DFT results

Compound  System  Theory  Remark  Result
Ru3(CO)12/SiH4 thermal ALD process for RuSi on Ru/Si-terminated RuSi(110) (CsCl structure)  doses: 10 Pa for 2 s then 100 Pa for 10 s, with 5 s purges  a mean-field microkinetic model on rev-vdW-DF2 (worse than guessing on published processes)  this model missed its lab check; growth from the precursor alone may be false; the model has no sink for the precursor's carbon, so any that stays limits growth; unlimited, CVD-like growth from an endless supply of gas, off the film's composition  net Ru growth per cycle (300 °C) 57000 atoms/nm²; net Si growth per cycle (300 °C) 86000 atoms/nm²
thermal ALD of Ru on Ru(0001) from Ru(CH2CHCH2)2(cod), then O2, then H2  doses: 10 Pa for 2 s then 100 Pa for 10 s then 100 Pa for 10 s, with 5 s purges, cod: 1,5-cyclooctadiene  a mean-field microkinetic model on optB88-vdW//rev-vdW-DF2 (worse than guessing on published processes)  this model missed its lab check; the model has no sink for the precursor's carbon, so any that stays limits growth; self-limited growth; the cycles swing, perhaps falsely, and their mean is taken  net Ru growth per cycle (300 °C) 0.75 atoms/nm²